DFT results

r²SCAN+rVV10 run on α-cristobalite SiO2(101) slab with single (Q3) silanols at a coverage of 4.9 nm⁻², C atom (in C5H15N2Si; bonded to 3 H and Si) of the adsorbed product of the step O-H* + SiMe2(NMe2)2 → O-SiMe(NMe2)2* + CH4, coverage 0.61 per nm² (remark: the product may have lower forms) finished: length of the C–H bond = 1.09 Å, length of the C–Si bond = 1.86 Å, vertical distance above the highest heavy atom of the adsorbate-free surface = 1.9 Å